RPBE gives substitutional Ru on Ti sites at the (131) twin boundary in C54 TiSi2 (solute coverage 1.37 nm⁻², axes a < b < c) (remark: not checked against measurements) a segregation energy at the most favorable site relative to the corresponding bulk TiSi2 site, negative if segregating of -0.27 eV.